First-principles data

the reaction SiH3CH3* → CH3* + SiH3* on Co/Si-terminated CoSi(100) precovered with 20.5 Co per nm² (1.17 nm² cell) was studied in rev-vdW-DF2 (remark: this method missed its lab check on clean surfaces' barriers; a pose with a barely broken bond is lower; an adsorbed state may be short-lived; it may split as it lands; the path may rise further; only an estimate, as no saddle converged; further bonds break past the saddle), where its transition-state energy relative to the adsorbed reactant equals 0.25 eV.
An O atom (neighbours Ga at 1.84 Å (which has 4 O), Ga at 1.92 Å (4 O), Ga at 1.93 Å (4 O); 2.0 Å from the defect) at an O vacancy holding one H (charge +1; as H on metal; the missing O was bonded to 3 Ga; nearest metals Ga at 1.9 Å, Ga at 2.0 Å, Ga at 2.3 Å, Ga at 3.4 Å and Ga at 3.4 Å) in amorphous Ga-Zn-O with Ga:Zn = 5:1 was studied in HSE06 on r²SCAN geometries (remark: such values missed their lab check; a learned potential made the glass), where its ¹⁷O quadrupole coupling constant (C_Q) equals 6.75 MHz and its quadrupolar asymmetry equals 0.41.
Within G0W0@ωB97X-D3(BJ)//ωB97X-D3(BJ), gaseous Si(O)H(OH) (name: hydrido(hydroxo)oxosilicon) is found to have a binding energy of occupied level 1 counted down from the HOMO, degenerate levels counted once of 11.2 eV, a binding energy of occupied level 2 counted down from the HOMO, degenerate levels counted once of 11.6 eV, a binding energy of occupied level 3 counted down from the HOMO, degenerate levels counted once of 12.7 eV, a binding energy of occupied level 4 counted down from the HOMO, degenerate levels counted once of 14.5 eV, a binding energy of occupied level 5 counted down from the HOMO, degenerate levels counted once of 15.4 eV and a binding energy of occupied level 6 counted down from the HOMO, degenerate levels counted once of 15.9 eV.
Al-site Mg neighboring Al-site Si (MgAl–SiAl) in α-aluminum(III) oxide (charge 0, atom: Si with 6 O at 1.80 to 1.84 Å, part of the defect) was studied in r²SCAN ΔSCF (remark: such values missed their lab check; the frozen core may make Si's shifts 10 to 20% too large), where its Si 2p core-level binding energy shift relative to substitutional Si on the Al site in charge state +1 equals -0.52 eV, its Si 2p BE shift due to initial-state effects, relative to the Si-on-Al defect at q = +1 equals -0.51 eV and its final-state component of the Si 2p CLS (vs. Si_Al with q = +1) equals -0.01 eV.
gallium(III) antimonide (F-43m, no. 216) (stretched along [100] with all other stress components relaxed to a constant 4 GPa hydrostatic pressure, stress and strain in excess of their hydrostatic values) was studied in r2SCAN, where its true stress at 15% elongation equals 11.2 GPa, its true stress at 17.5% elongation equals 12.8 GPa, its true stress at 20% elongation equals 14.1 GPa, its true stress at 22.5% elongation equals 15.0 GPa, its true stress at 25% elongation equals 15.6 GPa and its true stress at 26.5% elongation equals 15.8 GPa.
P substituting for Si at the coincidence interface of tetragonal WSi2(110) with N-terminated TiN(111) (one solute atom per 0.71 nm², matched at 4:9 surface cells, rotated by 0.2°, TiN strained by 1.2% and 0.4%) was studied in r2SCAN (remark: not checked against measurements; an idealized interface, with no sites tried inside the TiN), where its segregation energy at the most stable site, relative to a substitutional site in bulk WSi2 (negative = favorable segregation) equals -0.78 eV.
B on Al's site next to Si on Al's site in wurtzite AlN (P63mc) (charge 0, spin 1/2, about C1 symmetry, nucleus: Al with 4 N at 1.89 to 1.94 Å, 3.09 Å from the atom with the most spin) was studied in DD-PBE0 on HSE06 geometries (remark: the isotropic part lacks core polarization), where its isotropic hyperfine parameter a for ²⁷Al equals 29.4 MHz and its ²⁷Al dipolar hyperfine coupling b (A_∥ = a_iso + 2b) equals 1.83 MHz.
the elementary step CCCC(CF)O* → CCCC(C)O* + F* on the Al/Cu-terminated θ-CuAl2(101) surface was studied in optB88-vdW//rev-vdW-DF2 (remark: not checked against measurements; the surface itself rearranges), where its Δ_rE for separately adsorbed species equals -1.82 eV.
Within HSE06 on r²SCAN geometries, InAlP2 in the P-4m2 structure with 12.5% Cd occupancy of the In sublattice (1.4×10²¹ cm⁻³) (ordered alloy, periodically repeated neutral dopants, lattice constants fixed at the undoped r2SCAN values, no SOC) (remark: this method missed its lab check) is found to have a hole optical effective mass of 0.692 mₑ and an unscreened plasma energy ħω_p of 1.65 eV.
As on C's site next to interstitial H in C (Fd-3m) (net spin 1 μB at charge +1 and 0 μB at charge 0, in a metastable form at charge +1) was studied in r2SCAN (remark: the pair isn't bound at some charges; such barriers missed their lab check, and real ones can be far lower), where its nonradiative hole capture barrier in the Marcus approximation, charge state 0 before capture equals 0.67 eV.
Within r2SCAN, an O atom (bonded to 1 In and 2 Ga; to 2 In and 2 Ga without the defect; 2.54 Å from the defect) at an O vacancy (charge +2; the missing O was bonded to 1 In, 1 Ga and 2 Zn; nearest metals In at 2.2 Å, Zn at 2.3 Å, Ga at 2.5 Å, Zn at 2.6 Å and In at 3.6 Å) in amorphous In-Ga-Zn-O (In:Ga:Zn = 3:2:1) (remark: not checked against measurements; a learned potential made the glass; includes a lasting rearrangement of the glass; without the cell's charged background, about 0.2 eV higher per unit of positive charge; with the core hole its sign may differ) is found to have an O 1s binding energy shift in the initial-state approximation, relative to the O mean in the pristine film of 0.88 eV and an initial-state O 1s core-level shift (CLS) from the same atom's binding energy in the pristine structure of 0.64 eV.
The band of the C-C stretch of CH bonded to two C and Ru (mixed with the bend of CH bonded to two C and Ru; scissor of CH2 bonded to two C; the higher in wavenumber of 2 such; one mode per cell) at the reacting site after the step Ru(chd)(CO)3 → Ru(chd)(CO)2* + CO (chd = 1,3-cyclohexadiene) on α-cristobalite SiO2(101) with 4.9 single silanols per nm² (1.6 nm² cell) was studied in PBEsol (remark: the product may have lower forms), where its ⟨d⟩ of the stretching bonds equals 1.420 Å.
An O atom (bonded to 2 In and 2 Zn; 3.37 Å from the defect) at interstitial H (charge +1; as a hydroxyl; nearest metals Zn at 2.5 Å, In at 2.6 Å, Zn at 2.7 Å, Ga at 2.9 Å and Zn at 2.9 Å) in amorphous In-Ga-Zn oxide (In:Ga:Zn = 2:1:1) was studied in r2SCAN (remark: such values missed their lab check; a learned potential made the glass; includes a lasting rearrangement of the glass), where its ¹⁷O quadrupole coupling constant (C_Q) equals -1.97 MHz and its quadrupolar asymmetry equals 0.84.
A Zn atom (bonded to 4 O; 2.75 Å from the defect) at interstitial H (charge -1; as H on metal; nearest metals In at 1.8 Å, Zn at 2.7 Å, In at 2.9 Å, In at 3.3 Å and Ga at 3.3 Å) in amorphous In-Ga-Zn-O (In:Ga:Zn = 10:1:1) was studied in LAK on r²SCAN geometries (remark: such values missed their lab check; a learned potential made the glass; the structure isn't a minimum in HSE06; usually not the lowest form at this charge), where its QCC C_Q for Zn-67 equals 30.7 MHz.
Within optB88-vdW//rev-vdW-DF2, CH3* → CH2* + H* on Si-terminated PtSi(011) (b < a < c) with 15.8 Si nm⁻² preadsorbed (A = 1.58 nm²) (remark: not checked against measurements; the surface itself rearranges; the layer rearranges into a lower form than its reference; an adsorbed state may be short-lived; the search may have missed a lower arrangement of the layer) is found to have a Δ_rE for separately adsorbed species of 0.20 eV.
An N atom (in C8H25N4Sn; bonded to H, 2 C and Sn; donating an H bond to O) of reacted Sn(NMe2)4 (turned into C8H25N4Sn (with H from the slab, on Hf and N)) on amine-functionalized monoclinic HfO2(001) bearing 3.8 bridging NH2 and 3.8 bridging OH groups per square nanometer (coverage 0.95 × 10¹⁴ cm⁻²) was studied in HSE06 ΔSCF on r²SCAN+rVV10 geometries (remark: its lab check passed, but had no case like this; the surface is metastable, as it has a lower form; other products may be lower), where its N 1s binding energy (referenced to the vacuum level of the adsorbate-free surface, calibrated to one measured line) equals 404.45 eV.
Within PW6B95-D3(BJ)//ωB97X-D3(BJ), the gas-phase proton-transfer reaction GeH2(NH2)2 + NH3 → GeH(NH2)3 + H2 (remark: the same calculation in ωB97M-V missed its lab check on activation energies) is found to have an enthalpy barrier at 298 K with respect to the free reactants on the singlet potential energy surface of 158.9 kJ/mol.
Within HSE06 on r²SCAN geometries, an Sn atom dissolved interstitially in amorphous LaAlO3 (+3 charge state, Fermi level at the middle of the gap, averaged over supercells using the most stable site in each) (remark: not checked against measurements; a learned potential made the glass) is found to have a solution energy with a gas-phase Sn atom as reference of -1.55 eV.
One Ar atom in TiSi2O6 glass (at one cell's bottleneck, in a ring of 1 Ti, 7 Si and 8 O atoms, centred 1.75 Å from the nearest atom of the undisturbed glass, closest contact Ar to O 2.66 Å, at the transition state) was studied in r²SCAN+rVV10 (remark: a learned potential made the glass), where its highest harmonic normal-mode frequency of the gas species with the glass network fixed equals 240 cm⁻¹ and its harmonic vibrational frequency of the guest's 2nd highest mode with the glass atoms frozen equals 190 cm⁻¹.
one adsorbed antimony atom on a dimerized Si(100)-(2×1) surface whose dimer atoms each carry a single chlorine atom was studied in transition-state theory on rev-vdW-DF2 with r²SCAN+rVV10's prefactor (remark: the same calculation in r2SCAN+rVV10 missed its lab check on barriers; the adatom is metastable, as it's lower once it enters or rearranges the surface; only a scale, as the barrier is under 3 kT), where its adatom hop rate per path along the easy diffusion direction at 25 °C equals 1.4e+11 s⁻¹, its adatom hop rate per path along the easy diffusion direction at 100 °C equals 1.9e+11 s⁻¹, its adatom hop rate per path along the easy diffusion direction at 250 °C equals 2.6e+11 s⁻¹ and its adatom hop rate per path along the easy diffusion direction at 400 °C equals 3e+11 s⁻¹.
Within TASK on r²SCAN+rVV10 geometries, 2H-WS2 (P63/mmc) with Os on 4.17% of the W sites (7.7×10²⁰ cm⁻³) (bulk layered crystal, periodic array of neutral dopants, at the undoped r2SCAN+rVV10 lattice, site symmetry mm2, no spin-orbit coupling) (remark: not checked against measurements) is found to have a conduction valley energy at k = K + 0.25(H − K) relative to the CBM in the undoped host of 0.022 eV and a change in the conduction valley energy at 0.25 of the K→H path relative to the band edge due to doping of -0.106 eV.
A W atom (in Cl4W; bonded to 4 Cl, and to 3 Pt of the surface) of the adsorbed product of the step WCl5 → WCl4* + Cl* on bare Pt(111) (coverage 0.94 per nm²) was studied in r²SCAN ΔSCF on r²SCAN+rVV10 geometries (remark: not checked against measurements; the program warned about the relaxation's electronic state; the product may have lower forms; less sure for a transition metal in a compound), where its work-function-corrected W 4f7/2 binding energy shift vs. W with 6 bonded F neighbours in WF6 vapour (Φ of the adsorbate-free surface added) equals -7.03 eV, its W 4f7/2 binding-energy shift excluding final-state relaxation, with the pre-adsorption surface work function added (reference: W bonded to 6 F in gas-phase WF6) equals -2.59 eV and its final-state (FS) term of the W 4f7/2 CLS (ref. W bound to 6 F in WF6 gas, adsorbate-free surface WF added) equals -4.44 eV.
Within r2SCAN, the S interstitial (S_i) in tantalum(III) nitride (P-62m, no. 189) (other low-energy position, S in place of a host N pushed off-site, S neighbors Ta ×5 and N ×3, S offset 0.20 Å from the nearest regular N lattice site) is found to have an energy quantum of the softest of the three localised sulfur vibrations with the host held fixed of 52 meV, an energy quantum of the second-highest of the three localised sulfur vibrations with the host held fixed of 57 meV and a highest vibrational mode energy ħω of S (host atoms fixed) of 68 meV.
In-site Be neighboring a P vacancy (BeIn–VP) in zinc-blende indium monophosphide (F-43m, no. 216) (charge 0, atom: P with 1 Be at 2.14 Å and 3 In at 2.57 to 2.58 Å, 2.1 Å from the defect) was studied in HSE06 ΔSCF on r²SCAN geometries (remark: such values missed their lab check, which had only other elements; one k-point can split like atoms by about 0.3 eV), where its ΔBE(P 2p) vs. defect-free bulk equals -0.10 eV.